Computed values

- monoclinic Mg5ZnO6 [P2/m]: DFT-r2SCAN volume 9.3 Å³ per atom
- tetragonal SrAuSi3 [I4mm]: PBE+D3 density of states within about 0.2 eV of the Fermi level 0.247 states/eV per atom